CCSD(T)-corrected RPA+rSE//r2SCAN+rVV10 predicts that SiH4 on α-cristobalite SiO2 (101) with 4.9 Si-H groups per square nanometre (0.61 intact molecules per nm²) (remark: not checked against measurements) has an adsorption energy E_ads (negative = exothermic) of -0.16 eV.
RPBE-D3//r2SCAN+rVV10 gives SnCl4 on clean Si(100)-p(2×2) with buckled dimers (0.85 intact molecules per nm²) (remark: the same calculation in r2SCAN+rVV10 missed its lab check; partly dissociated, with a bond stretched by over 18%; at best metastable, as a reacted form is lower in r2SCAN+rVV10) an adsorption energy E_ads (negative = exothermic) of -3.88 eV.
r2SCAN+rVV10 gives amorphous HfO2 with 6.7 F per nm², with adsorbed BCl3 (0.84 intact molecules per nm²) (remark: not checked against measurements; one small patch, and a learned potential made the glass; the surface is metastable, as it has a lower form) an adsorption energy E_ads (negative = exothermic) of -1.52 eV.